[RPBE//r²SCAN+rVV10] hydroxylated monoclinic HfO2(-111) with 2.3 terminal and 2.3 bridging OH per nm², after adsorption of 1.5 HCl per nm², reaction HCl(g) → HCl(surface, split or whole), lateral cell area of 1.31 nm² (remark: not checked against measurements): mean reaction energy (from zero up to this coverage) = -1.20 eV, mean reaction energy (from 0.8 per nm² up to this coverage) = -1.13 eV
[RPBE//r²SCAN+rVV10] clean Ge-terminated Si(001)-(2×1), reaction Bi (adatom) + Ge (top layer) → Bi (top layer) + Ge (adatom) (an adatom's exchange into the top layer), 2.36 nm² slab cell (remark: not checked against measurements): reaction energy = -0.30 eV